rhombohedral SnAs (R3m), nanosheet, 1-layer slab
functional: LDA
computed energy gap: 1.43 eV

monoclinic Mg2Zr6Co5Ru3 (Pm)
functional: r²SCAN
computed energy gap: 0.00 eV

Ba8AuIn2 (C2/m), (001) surface, 7.6 Å film
functional: HSE12s
computed energy gap: 0.00 eV

orthorhombic CoFe3Ni8 (Fmmm)
functional: HSE06
computed energy gap: 0.00 eV

trigonal Hf2Ta2CN3 (11-20) (P-3m1), t_film = 7.7 Å
functional: r²SCAN
computed energy gap: 0.00 eV

Cu2Sb3 (R-3c), (10-11) surface, 14.0 Å film
functional: HSE06
computed energy gap: 0.00 eV

hexagonal Sc3CuZn3Si2 (10-10) (P-62m), t_film = 22.1 Å
functional: r²SCAN
computed energy gap: 0.00 eV

orthorhombic Pt5In2 (110) (Cccm), t_film = 11.9 Å
functional: HSE06
computed energy gap: 0.00 eV

tetragonal MoCu (110) (P4/mmm), t_film = 9.1 Å
functional: r2SCAN+rVV10
computed energy gap: 0.00 eV

AuAl2, slab model of the (311) surface, thickness t ≈ 13 Å
functional: HSE06
computed energy gap: 0.00 eV

orthorhombic Cu2SnS3 (010) (Imm2), t_film = 17.1 Å
functional: HSEsol
computed energy gap: 0.67 eV

Ni3Ge, slab model of the (100) surface, thickness ≈ 9 Å, Ru substituted for the outermost Ni
functional: HISS
computed energy gap: 0.00 eV